At the r2SCAN level, the (001) face of orthorhombic Ba₃SiO (Pnma) shows a surface energy of 0.51 J m⁻².
At the r2SCAN level, the (001) surface of LiDy2Ir2 (Immm) shows a surface energy of 1.54 J m⁻².
According to r2SCAN, the (101) surface of Na3Mo2N5 (I41) has a surface energy of 0.81 J m⁻².
According to r2SCAN, the (101̄) face of triclinic InBi₇Ag₈K₈Cl₄₀ (P1̄) has a surface energy of 0.13 J m⁻².
At the r2SCAN level, the (110) surface of TiTa2B2 (P4/mbm) shows a surface energy of 3.29 J m⁻².
According to r2SCAN+rVV10, the (001) face of monoclinic In₃AsSe₃ (Cm) (remark: perhaps lowered by a distortion) has a surface energy of 0.57 J m⁻².
According to r2SCAN, the (203̄) face of triclinic Sc₇LuLa₈O₂₄ (P1̄) has a surface energy of 1.24 J m⁻².
According to r2SCAN, the (112̄4) face of hexagonal ScBC (P6₃/mmc) has a surface energy of 1.98 J m⁻².
At the r2SCAN level, the (202̄1) face of trigonal HgCu₁₈Sr₁₇P₁₈ (P3̄m1) shows a surface energy of 0.97 J m⁻².
According to r2SCAN, the (001) face of orthorhombic ordered Pd₂Ge₀.₅Si₀.₅ (Pnma) has a surface energy of 1.40 J m⁻².
According to r2SCAN+rVV10, the (100) face of tetragonal Zr₃Si₂ (P4/mbm) has a surface energy of 2.40 J m⁻².
At the r2SCAN level, the (100) surface of Hf4ZrNbSi4 (P4/m) shows a surface energy of 2.24 J m⁻².
At the r2SCAN level, the (022̄1) face of rhombohedral NiSi₁₆N₃₁ (R3) (remark: may be polar) shows a surface energy of 2.13 J m⁻².
According to r2SCAN, the (101) face of orthorhombic Au₂Cs₃ (Pnma) has a surface energy of 0.14 J m⁻².
At the r2SCAN level, the (100) face of Cr3Si-type SnMo₃ shows a surface energy of 2.09 J m⁻².
According to r2SCAN, the (112) face of tetragonal CuNi₄La₂Ge₃ (P4mm) has a surface energy of 1.25 J m⁻².
According to r2SCAN, the (100) face of monoclinic HgCu₂SiTe₂S₂ (C2) (remark: may be polar) has a surface energy of 0.81 J m⁻².
According to r2SCAN, the (021) face of monoclinic Ta₂Cd₂O₇ (C2/m) has a surface energy of 0.75 J m⁻².
According to r2SCAN, the (100) face of orthorhombic Ni₅ThSi₃ (Cmcm) (ISPIN = 1) has a surface energy of 2.14 J m⁻².
At the PBEsol level, the (201) face of tetragonal Al₂Pt₂La (P4/nmm) shows a surface energy of 1.37 J m⁻².
According to r2SCAN+rVV10, the (512̄) face of monoclinic GaMgAgSe₃ (Cm) has a surface energy of 0.52 J m⁻².
At the r2SCAN level, the (221) surface of A15 Zr3Sn (Pm-3n) shows a surface energy of 1.61 J m⁻².
According to r2SCAN, the (101̄2) face of hexagonal PbCuSm (P6₃mc) (differently terminated) has a surface energy of 1.09 J m⁻².
According to r2SCAN, the (110) surface of rutile TaO2 (P42/mnm) has a surface energy of 1.27 J m⁻².